First-principles data

r²SCAN gives O_As in cubic boron arsenide [F-43m] (q = +1, O displaced from the lattice site after relaxation) an off-center displacement of O of 0.57 Å. r²SCAN gives O_C in diamond (carbon) (-1 charge state with 1 unpaired e⁻) (remark: rough, as its spin state depends on the k-points) an off-center displacement of O of 0.40 Å. r²SCAN gives O_C in 3C-silicon carbide [F-43m] (charge state +2) an off-center displacement of O of 0.00 Å. r²SCAN gives O_P in 3C-gallium phosphide (charge state +1) an off-center displacement of O of 0.38 Å.